NiCo<sub>4</sub>Fe<sub>3</sub>B<sub>4</sub> [Cm], ruthenium at the iron position (RuFe) (next to 4 B, 5 Co, 3 Fe and 3 Ni), 1 in 9 by LDA → DOS near E<sub>F</sub> (about ±0.4 eV) 0.973 states/eV per atom, spin polarization P close to the Fermi level -37.66 %, total spin magnetic moment of the cell 27.2 μB, highest spin moment of any atom 2.049 μB
Pd<sub>6</sub>Ca<sub>2</sub>Sb [C2/m], (100) face, 9.5 Å film by HSE06 → vacuum work function 3.77 eV
ZnCaSi<sub>2</sub>N<sub>4</sub> [I-4], neutral silicon-site vacancy (VSi) (site 1 of 2), 40-atom cell by r2SCAN → avg. 1NN radial relaxation around the defect (+ outward, − inward) -0.214 angstrom, greatest distance moved by any host atom 0.750 angstrom
NiV<sub>12</sub>Si<sub>3</sub> [Pmmm] by HISS → DOS near E<sub>F</sub> (about ±0.4 eV) 0.675 states/eV per atom
Bi<sub>2</sub>ScS<sub>4</sub>Cl [C2/m], (010) face, 5.9 Å film by r2SCAN → conduction band minimum below the vacuum level 4.64 eV
ScAg8Zn2, (110) film, about 8 Å thick (on the ordered crystal's own axes), with Cd for the outermost Ag by rev-vdW-DF2 → DOS near E<sub>F</sub> (about ±0.2 eV) 0.457 states/eV per atom
lithium oxide [Pnma], (010) face, 6.2 Å film by PBEsol → ionization potential (IP) 3.81 eV
In3Al2P5 [C2/m] by PBEsol → E<sub>form</sub> -0.15 eV per atom
ZrNb2Te6 [C2/m], sheet, 2 layers by r2SCAN+D3(BJ) → vacuum work function 4.89 eV
Zn<sub>2</sub>MgO<sub>3</sub> [Pmn2<sub>1</sub>] by HSE06 → unit-cell parameter a 3.232 angstrom, cell parameter along the b axis 9.673 angstrom, length of lattice vector c 4.566 angstrom, volumetric mass density 4.723 g/cm^3, ⟨d<sub>NN</sub>⟩ 1.972 angstrom, closest atom–atom distance 1.966 angstrom
Bi<sub>2</sub>CaS<sub>4</sub> [R-3m], two-dimensional structure, 1 layer by rVV10 → E<sub>form</sub> -0.97 eV per atom
InAu<sub>2</sub>Mg<sub>3</sub> [Pmc2<sub>1</sub>], (110) face, 7.9 Å film by r2SCAN → ⟨d<sub>NN</sub>⟩ 2.702 angstrom, slab thickness between the outermost nuclei 6.353 angstrom, closest atom–atom distance 2.607 angstrom
Ni<sub>4</sub>Pd<sub>2</sub>Co [R3m] by PBEsol+DMFT → largest paramagnetic-state d-shell local moment at long times 1.561 μB, maximum short-time (τ = 0) d-shell moment 1.879 μB, mass enhancement m*/m 3.037
W<sub>5</sub>V<sub>3</sub> [Im-3m], molybdenum at the tungsten position (Mo<sub>W</sub>) (next to 8 W), 1 in 20 by r2SCAN-L (remark: doubtful: it includes the strain energy of another functional's geometry) → substitutional energy -0.02 eV
Cd2ZnSe3, (110) film, about 8 Å thick ({21-30} on the underlying hexagonal axes), with S for the outermost Se by HSE12 → computed minimum vertical band gap 3.042 eV
BiO2 [C2/c], (001) surface, 14.6 Å film by r2SCAN → surface energy per unit area 1.28 J m-2
Ir<sub>7</sub>Sc<sub>4</sub>Ge<sub>6</sub> [Im-3m], lanthanum at the scandium position (LaSc), 1 in 8 by r2SCAN → DOS near E<sub>F</sub> (about ±0.4 eV) 0.370 states/eV per atom
ordered In<sub>0.2</sub>Ga<sub>0.4</sub>Al<sub>0.4</sub>P [I-4m2] by PBEsol → bulk modulus B<sub>0</sub> 82 GPa
Sn<sub>2</sub>InPd<sub>3</sub> [Cmcm] by HSE06 (remark: doubtful: it includes the strain energy of another functional's geometry) → E<sub>form</sub> -0.62 eV per atom
Ba4SrCa3Te8 [R-3m] by r2SCAN → volumetric mass density 4.761 g/cm^3, ⟨d<sub>NN</sub>⟩ 3.330 angstrom, unit-cell parameter a 9.563 angstrom, length of lattice vector c 23.49 angstrom, avg. distance from Sr to its 6 NNs 3.330 angstrom, avg. distance from Ca to its 6 NNs 3.274 angstrom
Pd<sub>4</sub>LaP<sub>2</sub> [P4<sub>2</sub>/mnm] by BEEF-vdW → DOS near E<sub>F</sub> (about ±0.4 eV) 0.630 states/eV per atom
TlRbS [P3m1], nitrogen at the sulfur position (NS), 1 in 9 by r2SCAN (remark: doubtful) → highest spin moment of any atom 0.793 μB
Sn<sub>3</sub>Pt<sub>2</sub>MgSr<sub>2</sub> [Cm], (010) face, 4.4 Å film by HSE06 → computed band-gap energy 0.00 eV
Nb<sub>6</sub>O [C2/m], fluorine at the oxygen position (FO), 1 in 4 by SevenNet-0 (machine-learned potential) → substitutional energy 1.09 eV